DFT results

crystal; symmetry; method; energy of formation [eV/atom]
Al6PdGd2Si4; R-3m; DFT-r2SCAN; -0.49
HgCu2Se3; Cc; r2SCAN+rVV10; -0.17